DFT results

With the study of adsorption in HSE06+D4 (starting from r²SCAN's structures), we obtain for ramsdellite manganese dioxide(100) (space group Pnma, orthorhombic) an energy change on hydrogen adsorption using the HSE06 hybrid functional with Grimme's D4 dispersion of -2.45 eV.
With the study of adsorption in HSE06+D4 (starting from r²SCAN's structures), we obtain for VBa₂S₄(001) (space group Pnma, orthorhombic) (slab: large) an energy change on hydrogen adsorption using the HSE06 hybrid functional with Grimme's D4 dispersion of -0.14 eV.
Calculations on GaReW₂(001) (space group P4/nmm, tetragonal) with the study of adsorption in HSE06+D4 (starting from r²SCAN's structures) yield an energy change on hydrogen adsorption using the HSE06 hybrid functional with Grimme's D4 dispersion of -0.73 eV.
With the study of adsorption in HSE06+D4 (starting from r²SCAN's structures), we obtain for Al₃NiSi₂O₁₀(001) (space group Pca2₁, orthorhombic) (remark: on one of two sides that nearly tie) an energy change on hydrogen adsorption using the HSE06 hybrid functional with Grimme's D4 dispersion of -2.06 eV.
With the study of adsorption in HSE06+D4 (starting from r²SCAN+rVV10's structures), we obtain for SnLa₆Te₇(100) (space group P2₁, monoclinic) (remark: at this coverage) an energy change on hydrogen adsorption using the HSE06 hybrid functional with Grimme's D4 dispersion of -0.37 eV.
Calculations on ilmenite-type magnesium metastannate(01-12) (space group R-3, rhombohedral) with the study of adsorption in HSE06+D4 (starting from r²SCAN's structures) yield an energy change on hydrogen adsorption using the HSE06 hybrid functional with Grimme's D4 dispersion of -0.78 eV.
With the study of adsorption in HSE06+D4 (starting from r²SCAN's structures), we obtain for the (010) surface of Sc2Hf3CN4 (space group Cmcm) an energy change on hydrogen adsorption using the HSE06 hybrid functional with Grimme's D4 dispersion of 0.16 eV.
Calculations on Re₂MoAs₇(112) (space group I4/mmm, tetragonal) with the study of adsorption in HSE06+D4 (starting from r²SCAN+rVV10's structures) yield an energy change on hydrogen adsorption using the HSE06 hybrid functional with Grimme's D4 dispersion of -0.46 eV.